Simulation summary

Within transition-state theory with Eckart tunneling on r²SCAN-D4//ωB97X-D3(BJ), the insertion channel of the gas-phase SiH2 + RhH(CO)4 reaction leading to Rh(SiH3)(CO)4 (remark: the same calculation in ωB97M-V missed its lab check on rates; a lower saddle may exist; overstated, as the saddle lies below the reactants; may be far slower at low pressure) is found to have a base-10 logarithm of the limiting high-pressure rate constant k∞ in cm³ molecule⁻¹ s⁻¹ at 100 °C of -9.4, a base-10 logarithm of the limiting high-pressure rate constant k∞ in cm³ molecule⁻¹ s⁻¹ at 200 °C of -9.3, a base-10 logarithm of the limiting high-pressure rate constant k∞ in cm³ molecule⁻¹ s⁻¹ at 300 °C of -9.3 and a base-10 logarithm of the limiting high-pressure rate constant k∞ in cm³ molecule⁻¹ s⁻¹ at 400 °C of -9.4.
The Cu–S complex (Cu(i)–S(O)) in alpha-quartz silica (charge +1, atom: Si with 3 O at 1.59 to 1.64 Å and 1 S at 2.13 Å, 2.1 Å from the defect) was studied in HSE06 ΔSCF on r²SCAN geometries (remark: such values missed their lab check; the frozen core may make Si's shifts 10 to 20% too large), where its Si 2p core-level shift (CLS) referenced to the ideal bulk crystal equals 0.90 eV.
The reaction O-H* + AlMe2(OiPr) → O-AlMe(OiPr)* + CH4 (AlMe2(OiPr) = isopropoxodimethylaluminium) on amorphous HfO2 with 6.7×10¹⁴ OH/cm² (1.19 nm² supercell) was studied in optB88-vdW//r²SCAN+rVV10 (remark: r2SCAN+rVV10 missed its lab check on barriers; one patch of a glass that a learned potential made), where its TS energy relative to separated reactants equals -1.69 eV.
An O atom (bonded to 3 In and 1 Zn; 3.28 Å from the defect) at an O vacancy (charge +2; the missing O was bonded to 2 In and 1 Ga; nearest metals In at 2.4 Å, Ga at 2.5 Å, In at 2.6 Å, Ga at 3.2 Å and In at 3.4 Å) in reduced-density amorphous InGaZnO4 (ρ = 5.24 g cm⁻³) was studied in r2SCAN meta-GGA (remark: such values missed their lab check; a learned potential made the glass), where its C_Q(¹⁷O) equals 2.96 MHz and its quadrupolar asymmetry parameter ηQ equals 0.80.
Within PW6B95-D3(BJ)//ωB97X-D3(BJ), the bimolecular gas-phase O-transfer step from MoCl4 + N2O to MoOCl4 + N2 (remark: the same calculation in ωB97M-V missed its lab check on activation energies; spin-contaminated) is found to have a Δ‡H at 298 K (singlet PES, referenced to separated reactants) of 129.9 kJ/mol.
Within rev-vdW-DF2 on r²SCAN+rVV10 geometries, single Ir atom on free-standing ML 1H-WS2 with a pair of nearest-neighbour vacant S columns (remark: the same calculation in r2SCAN+rVV10 missed its lab check) is found to have a −ΔE_ads at the most stable site, relative to the free atom of 5.93 eV, an energy of the transition state for crossing the sheet, with the free atom as zero of -4.67 eV, a most favourable site energy, adatom on the perfect sheet taken as zero of -2.85 eV and an energy difference between the penetration transition state and an adatom on the pristine sheet, positive if the transition state is higher of -1.58 eV.
An O atom (bonded to 3 In; 2.42 Å from the defect) at interstitial H (charge +1; as a hydroxyl; nearest metals In at 2.5 Å, In at 2.6 Å, In at 2.7 Å, In at 2.8 Å and In at 3.0 Å) in amorphous In2O3 was studied in HSE06 on r²SCAN geometries (remark: such values missed their lab check; a learned potential made the glass), where its C_Q(¹⁷O) equals 5.47 MHz.
Within HSE06-D3(BJ)//r²SCAN+rVV10, tetrakis(dimethylamido)hafnium adsorbed on a full inhibitor layer of acetylacetone (enol) (bound by Hacac + NH2* → C5H7O2* + NH3; 3.4 per nm²) on amorphous Si3N4 with 4.3 NH2 and 4.3 NH per nm² (1.16 nm² cell) (remark: not checked against measurements; one patch of a glass that a learned potential made; the slab has a lower form) is found to have a molecular adsorption energy, E(surface + molecule) − E(surface) − E(molecule) of -0.93 eV.
*SiHN(C(CH3)(NCH3))(CH3) → *Me-amd + *SiH over Ru(0001) (Me-amd: N,N'-dimethylacetamidinate) was studied in harmonic transition-state theory on rev-vdW-DF2 (remark: this method missed its lab check on barriers), where its log10 kf(200 °C) in s⁻¹ equals 10.2, its log10 kf(300 °C) in s⁻¹ equals 10.8, its log10 kf(400 °C) in s⁻¹ equals 11.3 and its log10 of the reverse reaction rate per site in s⁻¹ at unit coverages and 300 °C equals 8.3.
Within r2SCAN meta-GGA, the complex of an interstitial C atom and a substitutional S_Cu defect in cubic copper (Fm-3m, #225) (cell with 108 lattice sites, defect–defect distance 4.03 Å, 1 bridging host atom, C 6-fold coordinated to Cu) (remark: not checked against measurements; may not be converged with the k-mesh) is found to have a binding energy Eb (positive values indicate an attractive interaction) of -0.022 eV.
The reaction O-H* + HfCl4 → O-HfCl3* + HCl at a full inhibitor layer of butylphosphonic acid (bound by BuPO3H2 + OH* → PC4H10O3* + H2O; 5.4 per nm²), less one molecule per cell, on amorphous Al2O3 with 7.2 OH per nm² (1.11 nm² cell, gas at 10 Pa) was studied in transition-state theory on rev-vdW-DF2//r²SCAN+rVV10 (remark: not checked against measurements; from a constrained structure, not a true saddle; one patch of a glass that a learned potential made; the products lie above the transition state; the reference layer relaxed to a lower form; the slab has a lower form; the top may be a constrained point on the way into the layer; with estimated vibrations), where its log10 of the site-normalized net reaction rate in s⁻¹ at 150 °C, with competing channels neglected equals -3.6, its log10 of the site-normalized net reaction rate in s⁻¹ at 250 °C, with competing channels neglected equals -2.6 and its log10 of the site-normalized net reaction rate in s⁻¹ at 350 °C, with competing channels neglected equals -2.0.
AsOI2⁺(g) dissociating from its rearranged geometry to AsOI⁺(g) and I(g) was studied in ωB97M-V//ωB97X-D3(BJ) (remark: not checked against measurements), where its E_diss at 0 K equals 1.58 eV.
Within ωB97M-V//ωB97X-D3(BJ), the gas-phase dissociative ionization e⁻ + Ru(EtCp)Et(CO) → RuEt(CO)⁺ (rearranged) + EtCp + 2 e⁻ (remark: not checked against measurements; a ground state's spin is unsure) is found to have a thermochemical threshold at 0 K of 11.05 eV.
the reaction RuCl(g) + e⁻ → Ru⁺(g) + Cl⁻(g) + e⁻ was studied in PBE0-D3(BJ)//ωB97X-D3(BJ) (remark: not checked against measurements; an atom's spin-orbit lowering may be too small), where its thermochemical threshold at 0 K equals 7.49 eV.
Within r2SCAN meta-GGA, the H–N complex (H(i)–N(Se)) in 2H-tungsten diselenide (2H polytype, at the measured lattice, charge 0, C3v symmetry, local vibrational mode: the 4th highest of 5, 2-fold degenerate) is found to have a harmonic wavenumber of 536 cm⁻¹, an ω_harm (defect H → D) of 501 cm⁻¹ and a harmonic LVM frequency (defect nitrogen as ¹⁵N instead of ¹⁴N) of 521 cm⁻¹.
Within HSE06 on r²SCAN geometries, an O atom (neighbours Ga at 1.82 Å (which has 3 O), In at 2.14 Å (6 O), In at 2.17 Å (6 O); 2.98 Å from the defect) at an O vacancy (charge +1; the missing O was bonded to 1 In and 2 Ga; nearest metals Ga at 1.8 Å, Ga at 2.1 Å, In at 2.6 Å, Ga at 3.3 Å and Zn at 3.6 Å) in amorphous indium gallium zinc oxide with an atomic ratio of In:Ga:Zn = 3:2:1 (remark: not checked against measurements; a learned potential made the glass; it may ionize in a larger cell; this form is never the stable one in HSE06) is found to have a ¹⁷O isotropic hfcc of -42.2 MHz, an oxygen-17 principal hyperfine parameter A of smallest magnitude of -34.5 MHz, an intermediate-magnitude ¹⁷O A-tensor principal component of -34.8 MHz and a ¹⁷O hyperfine principal value (largest in magnitude) of -57.4 MHz.
Within ωB97M-V//ωB97X-D3(BJ), the reaction WO(OH)⁺(g) → W(OH)(g) + O⁺(g) (remark: not checked against measurements; a ground state's spin is unsure) is found to have an E_diss at 0 K of 13.13 eV.
Within r²SCAN+rVV10, a P atom (bonded to 3 H, and to Co of the surface) of intact adsorbed PH3 on clean Si-Co-Si trilayer-terminated CoSi2(111) (0.91 nm⁻² coverage) is found to have a P–H bond length of 1.42 Å, an adsorbate–substrate bond distance d(P–Co) of 2.15 Å and a height along the surface normal, measured from the adsorbate-free slab's topmost heavy atom of 1.8 Å.
one added water molecule (whole or as two hydroxyls) in amorphous In-Ga-Zn oxide (In:Ga:Zn = 1:2:1) (at a site beside a void where it rests at charge 0 as two hydroxyls, with O bonded to Ga at 1.94 Å, Zn at 2.23 Å, In at 2.29 Å, and O bonded to Ga at 2.10 Å, Ga at 2.13 Å, Zn at 2.44 Å) was studied in HSE06 (relaxed in HSE06) (remark: a learned potential made the glass; not checked against measurements, and a related check on crystals missed; one site in one model), where its energy difference ΔE (two hydroxyls minus intact molecule) equals -0.04 eV.
Within HSE06 hybrid DFT, a Si monovacancy near the interface between Si3N4 and Si(001) (9.3 Å deep on the Si side of interface 2, 4 Si bonds at the site) (remark: one site in one model; a nearby site is lower; a lower state of another sort isn't counted; the defect moves or rebonds away from this site; this method missed its lab check) is found to have an Et − Ev (-1/-2), a-Si3N4 of 2.29 eV and an E_CBM(a-Si3N4) − ε(-1/-2) of 2.15 eV.
zincblende Zn0.67Mg0.33O with 8.33% Sr cation substitution (zero stress, one Zn28Mg16Sr4O48 special quasirandom structure (SQS)) was studied in DFT-LDA (remark: not checked against measurements), where its energy relative to the wurtzite-type (B4) structure equals 22.4 meV per formula unit.
the surface reaction CH3C_ads → CH3_ads + C_ads at the Al/Sc-terminated (111) surface of Al3Sc was studied in r²SCAN+rVV10//rev-vdW-DF2 (remark: the same calculation in rev-vdW-DF2 missed its lab check), where its ETS − EIS, with the adsorbed reactant as initial state equals 1.70 eV.
The titanium vacancy at a stacking fault on the (001) plane of orthorhombic titanium disilicide (Fddd, #70) (1/4[110] translation, with b the shortest axis and c the longest) was studied in PBEsol on r²SCAN geometries (remark: not checked against measurements), where its segregation energy at the site closest to the fault plane (negative = bound) equals 0.012 eV and its segregation energy at the lowest-energy site near the fault (negative = bound) equals -0.058 eV.
Within r2SCAN meta-GGA, an O atom (bonded to 2 In, 1 Ga and 1 Zn; to 1 In, 2 Ga and 1 Zn without the defect; 1.42 Å from the defect) at an O vacancy (charge +2; the missing O was bonded to 2 In, 1 Ga and 1 Zn; nearest metals In at 1.9 Å, Zn at 2.0 Å, Ga at 2.4 Å, In at 2.6 Å and Zn at 3.2 Å) in amorphous indium gallium zinc oxide with an atomic ratio of In:Ga:Zn = 1:1:4 (remark: such values missed their lab check; a learned potential made the glass; the sign means little, as η is near 1) is found to have a C_Q(¹⁷O) of -2.12 MHz and a quadrupolar asymmetry parameter ηQ of 0.97.